DFT results

bare anatase-phase TiO2 (101) substrate, surface Ti atom (bonded to 5 O, and to Cl of the adsorbate; 0.7 Å below the adsorbate-free surface's top heavy atom; one of 2 alike) beside intact adsorbed TaCl5, adsorbed at an areal density of 0.86/nm²; r2SCAN+rVV10; shortest bond length Ti-O: 1.82 Å; longest bond length Ti-O: 2.08 Å; bond length Ti-Cl (to the adsorbate): 2.62 Å
chlorinated (0001) surface of α-Al2O3 carrying 5.1 terminal (singly bonded) Cl and 5.1 bridging OH per nm², Ti atom (in C9H21O3Ti; bonded to 3 O, and to 3 O of the surface) of the adsorbed product of the step O-H* + Ti(OiPr)4 → O-Ti(OiPr)3* + iPrOH, adsorbed at an areal density of 0.73/nm²; r2SCAN+rVV10 (remark: the product may have lower forms); shortest bond length Ti-O: 1.75 Å; longest bond length Ti-O: 1.95 Å; shortest bond length Ti-O (to the surface): 2.08 Å; longest bond length Ti-O (to the surface): 2.23 Å; height above the adsorbate-free surface's top heavy atom: -1.0 Å
hydroxylated monoclinic HfO2(-111), with 2.3 terminal OH and 2.3 bridging OH per nm², Ti atom (in C6H14O2Ti; bonded to 2 O, and to 3 O of the surface) of the adsorbed product of the step O-H* + O-Ti(OiPr)3* → (O)2Ti(OiPr)2* + iPrOH (earlier: Ti(OiPr)4 binds at O-H and loses OiPr as iPrOH), coverage 0.76 per nm²; r2SCAN+rVV10 (remark: the product may have lower forms); shortest bond length Ti-O: 1.79 Å; longest bond length Ti-O: 2.01 Å; shortest bond length Ti-O (to the surface): 1.75 Å; longest bond length Ti-O (to the surface): 2.29 Å; height above the adsorbate-free surface's top heavy atom: 0.3 Å